{"formula": "LiScAuAl", "sg": "F-43m, No. 216", "xc": "GGA-PBEsol", "static permittivity": 24.6}
{"formula": "RbLiZnO2", "sg": "C2/m, No. 12", "xc": "GGA-PBEsol", "static permittivity": 10.6}
{"formula": "BeZnSiGeAs4", "sg": "I-4, No. 82", "xc": "GGA-PBEsol", "remark": "doubtful", "static permittivity": 14.4}
{"formula": "Cs2YbBr3Cl", "sg": "Immm, No. 71", "xc": "GGA-PBEsol", "static permittivity": 8.1}
{"formula": "Rb2PoCl6", "sg": "I4/m", "xc": "GGA-PBEsol", "static permittivity": 8.1}
{"formula": "ThZrTiO6", "sg": "Cm, No. 8", "xc": "r2SCAN meta-GGA", "static permittivity": 42.5}
{"formula": "GaAl6N7", "sg": "Imm2", "xc": "GGA-PBEsol", "static permittivity": 8.7}
{"formula": "ordered ZrGe0.5Si0.5O4", "sg": "P2/m, No. 10", "xc": "GGA-PBEsol", "static permittivity": 30.5}
{"formula": "Zn2SiO4", "sg": "I-42m", "experiment": "Zn2SiO4 (willemite, R-3): static permittivity = 6.5 (ceramic, microwave frequency, up to 97% dense, sintered at 1340 C)", "xc": "GGA-PBEsol", "static permittivity": 6.8}
{"formula": "BaB2GeO6", "sg": "R-3, No. 148", "xc": "r2SCAN+D3(BJ)", "static permittivity": 9.6}
{"formula": "Al4SbP3", "sg": "P-43m", "xc": "r2SCAN meta-GGA", "remark": "doubtful", "static permittivity": 10.2}
{"formula": "NaIn2BiI6", "sg": "R3, No. 146", "xc": "GGA-PBEsol", "static permittivity": 14.2}
{"formula": "Na2Pb2S3", "sg": "C2/m", "xc": "GGA-PBEsol", "static permittivity": 39.7}
{"formula": "ordered Cs2PdTe1.5Se0.5", "sg": "Pm, No. 6", "xc": "GGA-PBEsol", "static permittivity": 11.2}
{"formula": "CsLiTeBr4Cl2", "sg": "C2, No. 5", "xc": "GGA-PBEsol", "static permittivity": 8.8}
{"formula": "Cs2SCl4Br2", "sg": "I4/mmm, No. 139", "xc": "GGA-PBEsol", "static permittivity": 8.0}
{"formula": "ordered Sc0.25In0.25Al0.5N", "sg": "R-3m, No. 166", "xc": "r2SCAN+D3(BJ)", "static permittivity": 27.4}
{"formula": "ordered Mg0.5Hg0.5Te", "sg": "Pmn21, No. 31", "xc": "GGA-PBEsol", "remark": "doubtful", "static permittivity": 15.3}
{"formula": "CaMgAgGaSe4", "sg": "I-4, No. 82", "xc": "GGA-PBEsol", "static permittivity": 8.9}
{"formula": "Cs3Au2Br", "sg": "P4/mmm", "xc": "GGA-PBEsol", "static permittivity": 8.7}
{"formula": "ordered Cs0.25K0.75NaSe0.5Te0.5", "sg": "I4mm, No. 107", "xc": "GGA-PBEsol", "static permittivity": 9.5}
{"formula": "Ca3Lu4O9", "sg": "R3, No. 146", "xc": "r2SCAN+D3(BJ)", "static permittivity": 15.5}
{"formula": "K2MgZrSe4", "sg": "P2/m, No. 10", "xc": "GGA-PBEsol", "remark": "doubtful", "static permittivity": 32.4}
{"formula": "RbK2Cl3", "sg": "Immm, No. 71", "xc": "GGA-PBEsol", "static permittivity": 5.4}